Simulation summary

With r²SCAN+rVV10, we obtain for pyridine adsorbed on TiN(111), with a full layer of F in the places of the next N (intact molecule, surface coverage 1.08 nm^-2) (remark: an idealized termination) a minimum non-bonding separation of adsorbate N from surface Ti of 3.88 Å.